First-principles data

interstitial Ga in a-SiN:H with 20 at.% H (charge +3, mean over cells' lowest sites) was studied in r²SCAN (remark: this method missed its lab check; the glass is a bond-switching model; the guest binds to a flaw of the glass in some cells), where its d_NN of Ga equals 1.80 angstrom.
Within r²SCAN, Ga on As's site at the Ga core of the 30° Shockley partial in GaAs (space group F-43m) (Burgers vector 1/6⟨112⟩, line along ⟨110⟩, glide plane (111), core structure: glide set, with its core atoms paired along the line, one defect per 16.0 Å of line) is found to have a d_NN(Ga), bulk, q = -1 of 2.38 angstrom, a q_Löwdin(Ga), bulk, defect charge -1 of -0.25 e and a Hirshfeld-projected atomic moment of gallium in the bulk for defect charge -1 of 0.20 μB.